DFT results

## threefold-coordinated Si atom (O_3≡Si•) near the interface of SiO2 on Si(001) (model 4), 3.3 Å inside amorphous SiO2 from interface 1, E_F set at E_V of Si, exchange with H2 molecules
HISS results
remark: one site in one model; its depth differs with its charge; not checked against measurements
E^f (q = +1), H-passivated site as reference: 1.08 eV